formula  symmetry  functional  bulk modulus [GPa]
AuFe₂MoN  P4/mmm, No. 123  PET-OMat-S (machine-learned potential)  178